We ran a collision-limit estimate on ωB97M-V//PBE0-D3(BJ) on the gas-phase reaction [Y(iPr)3]2 → 2 Y(iPr)3 (remark: not checked against measurements) and found that its upper bound on log10(k∞/s⁻¹) at 200 °C is -3.1, its upper bound on log10(k∞/s⁻¹) at 300 °C is 1.0 and its upper bound on log10(k∞/s⁻¹) at 400 °C is 3.9.
We ran HSE06-D3(BJ)//r2SCAN+rVV10 on the reaction PH3(g) → PH2* + H* (dissociative adsorption) at the two atoms of one dimer (bare Si and bare Si) on clean Si(001)-(2×1) with a subsurface Ge atom under the reaction site (2.36 nm² surface cell) (remark: r2SCAN+rVV10 missed its lab check on barriers) and found that its activation barrier relative to the adsorbed state is 0.80 eV, its transition-state energy relative to the separated reactants is -0.65 eV and its reverse barrier is 1.79 eV.